Crystal & Symmetry & Theory & Result \\
\hline
RbVP$_{2}$S$_{7}$ & C2 & r²SCAN+rVV10 & average vanadium spin moment with its induced spin polarisation included 2 Bohr magnetons \\
SrDy$_{2}$CuO$_{5}$ & Pnma & r²SCAN+U & average copper spin moment with its induced spin polarisation included 1 Bohr magnetons \\
GaCrS$_{3}$ & Pnma & r²SCAN & average chromium spin moment with its induced spin polarisation included 3 Bohr magnetons \\
CaFe2O(BO3)2 & R32 & r²SCAN+U & average iron spin moment with its induced spin polarisation included 5 Bohr magnetons \\
RuNiSr$_2$O$_6$ & Fm$\bar{3}$m, No. 225 & r²SCAN & average nickel spin moment with its induced spin polarisation included 2 Bohr magnetons; average ruthenium spin moment with its induced spin polarisation included 1.99 Bohr magnetons \\
AlCrTaO$_{6}$ & P4$_{2}$nm & r²SCAN+U & average chromium spin moment with its induced spin polarisation included 2 Bohr magnetons \\
Cu$_{2}$MnO$_{4}$ & Fdd2 & r²SCAN+U & average manganese spin moment with its induced spin polarisation included 4 Bohr magnetons \\
MnNb$_{4}$O$_{12}$ & P1 & r²SCAN+U & average manganese spin moment with its induced spin polarisation included 3 Bohr magnetons \\